{"compound": "free-standing (-111) slab of monoclinic (P21/c) Hf0.5Zr0.5O2 with 6 cation layers", "system": "Hf and Zr in alternate planes, bare, doped with 2 Sm for Hf and 1 O vacancy per 44 Å² cell, dopants in the outermost cation layer", "method": "r2SCAN+rVV10", "remark": "this method missed its lab check", "dopant segregation energy referenced to the mid-film site, negative when segregation is favored [eV per Sm]": -1.265}
{"compound": "a free-standing (001) film of 6 cation layers cut from polar orthorhombic (Pca21) HfO2", "system": "polar axis c, 1×2 cell, with 2 × (OH⁻ added on the positive face and H⁺ added on the negative face), doped with 2 Sm for Hf and 1 O vacancy per 52 Å² cell, dopants in the outermost cation layer at the polarization's negative face", "method": "r2SCAN on r2SCAN+rVV10 geometries", "remark": "the same calculation in r2SCAN+rVV10 missed its lab check; the doped film is only metastable with the dopants in the middle; includes a rearrangement of a face with the dopants in the middle", "dopant segregation energy referenced to the mid-film site, negative when segregation is favored [eV per Sm]": -0.494}